Simulation summary

Crystal & Space group & Theory & Result \\
\hline
NpP4S12 & I41/a & r2SCAN and PBEsol+U & highest polar longitudinal frequency 626 cm-1 \\
Sn2MnS3 & Pnma & r2SCAN+rVV10 & highest phonon frequency 326 cm-1; highest longitudinal phonon frequency at gamma 319 cm-1 \\